{"compound": "a-Ta2O5 with a surface OH coverage of 4.7 per nm²", "system": "reaction O-H* + RuCp2 → O-Ru(C5H5)* + CpH (RuCp2 = bis(cyclopentadienyl)ruthenium), 1.27 nm² supercell", "method": "HSE06-D3(BJ)//r²SCAN+rVV10", "remark": "r2SCAN+rVV10 missed its lab check on barriers; one patch of a glass that a learned potential made; the slab has a lower form", "activation barrier (from the adsorbed state) [eV]": 1.57, "transition-state energy (relative to the separated reactants) [eV]": 0.25}
{"compound": "perovskite SrTiO3 with 6 Ba for Sr in 8 formula units", "system": "one quasi-random cell, stress-free, space group Cm", "method": "r²SCAN+rVV10", "remark": "not checked against measurements", "largest displacement of O from its ideal site [Å]": 0.05}